| crystal | space group | system | functional | remark | result | lab value |
|---|---|---|---|---|---|---|
| ordered GaAs0.2Sb0.8 (010) surface | No. 8 | 6.4 Å thick film | GGA-PBEsol | - | WF 4.72 eV | - |
| MgAg2Cd | Fm-3m | - | GGA-PBE | - | DOS near EF (about ±0.4 eV) 0.276 states/eV per atom | - |
| CsCl-type RbI | Pm-3m | Te substituting for I, 1 in 16 | MACE-MPA-0+D3(BJ) (machine-learned potential) | - | substitution energy 2.57 eV | - |
| WTiO4 | No. 31 | - | MACE-MPA-0 (machine-learned potential) | doubtful: it relaxed to a cell whose proportions differ from the given one's by over 8% | frequency of the lowest Γ-point optical mode (negative values denote imaginary frequencies) -167.5 cm⁻¹ | - |
| In3AlGa2P3As3 (010) surface | No. 8 | 6.1 Å thick film | r2SCAN+D3(BJ) | - | calculated energy band gap 0.67 eV | - |
| ordered W0.5Mo0.5STe | No. 156 | Bi_Te (site 1 of 4), 1/12 substitution | GGA-PBE | doubtful | total spin magnetic moment of the cell 0.000 μ_B; largest on-site spin moment 0.000 μ_B | - |
| SnSi5Ge6 | No. 156 | neutral Sn_Ge (site 6 of 6), 36-atom supercell, referenced to the pure elements | PET-OMat-S (machine-learned potential) | - | energy of formation 0.36 eV | - |
| TaMnB4 | No. 160 | neutral Vac_Mn, biaxially strained by +1% in the (0001) plane, supercell of 24 atoms, pure-element chemical potentials | GGA-PBEsol | - | energy of formation 2.88 eV | - |
| SiO2 | Pna21 | (010) surface, 7.1 Å film | GGA-PBEsol | - | mean distance to the closest neighbouring atom 1.586 Å; slab thickness between the outermost nuclei 5.923 Å; minimum nearest-neighbour distance 1.525 Å | - |
| MgZnH3F | No. 8 | - | GGA-PBE | - | CBM effective mass 0.48 m_e | - |
| Ti2MoSi6 | C222 | (001) surface, 13.0 Å film | GGA-PBE | - | mean distance to the closest neighbouring atom 2.561 Å; slab thickness between the outermost nuclei 10.98 Å; minimum nearest-neighbour distance 2.540 Å | - |
| ordered TiSi0.5Ge0.5 | No. 12 | - | GGA-PBEsol | - | DOS near EF (about ±0.4 eV) 0.579 states/eV per atom; arithmetic mean of the Voigt and Reuss shear moduli 58.97 GPa; E_Hill 154.2 GPa; isotropic Poisson ratio (VRH) 0.308 | - |
| ordered AlAs0.5Sb0.5 | No. 156 | - | GGA-PBE | - | bulk modulus K 56 GPa | - |
| ZnTe (10-10) surface | No. 186 | 8.7 Å thick film | GGA-PBEsol | - | mean distance to the closest neighbouring atom 2.527 Å; slab thickness between the outermost nuclei 7.958 Å; minimum nearest-neighbour distance 2.388 Å | - |
| PbAs2O6 | No. 162 | - | GGA-PBE | - | V/N 13.3 A^3/atom | - |
| dhcp Al (0001) surface | - | 4.6 Å thick film | CHGNet 0.3.0 (machine-learned potential) | - | surface energy γ 0.43 J/m^2 | Al (Fm-3m): mean surface energy = 1.12 J/m² |
| Heusler LuCu2In | Fm-3m | (110) surface, 7.0 Å film | PET-MAD-S 1.6 (machine-learned potential) | - | surface energy γ 1.41 J/m^2 | - |
| brucite-type H2FeO2 | - | free-standing 2D crystal, 1-layer | LDA+U | doubtful: the run may have ended in a false, metastable or unconverged electronic or spin state | net spin moment 0.81 μB/atom | - |
| MnP-type PdGe (010) surface | - | 7.1 Å thick film | GGA-PBE | - | DOS near EF (about ±0.4 eV) 0.420 states/eV per atom | - |
| ZrCoBi | No. 216 | Fe_Co, 6.25% Fe doping | GGA-PBEsol | - | calculated maximum gap around the Fermi energy 0.879 eV; calculated energy of the lowest unoccupied state relative to the highest occupied state 0.000 eV | - |
| NiFe (110) surface | No. 99 | 3.5 Å thick film | EAM (force field) | - | surface energy γ 1.72 J/m^2 | - |
| WIrO6 | P4/mmm | neutral O vacancy (next to 2 Ir), 32-atom cell | GGA-PBE | - | average nearest-neighbor outward relaxation at the defect site 0.126 Å; greatest distance moved by any host atom 0.126 Å | - |
| TaWS2Se2 | P3m1 | neutral Ta vacancy, 24-atom cell, from the pure elements | PET-MAD-S 1.6 (machine-learned potential) | doubtful: it includes the strain energy of another functional's geometry | energy of formation 4.54 eV | - |
| RuNbO4 | No. 65 | - | GGA-PBEsol | - | a-axis length 6.493 Å; b-axis lattice constant 6.593 Å; lattice parameter c 3.092 Å; volumetric mass density 6.472 g/cm3; mean distance to the closest neighbouring atom 1.997 Å; average bond length from Nb to its 6 closest atoms 2.006 Å | - |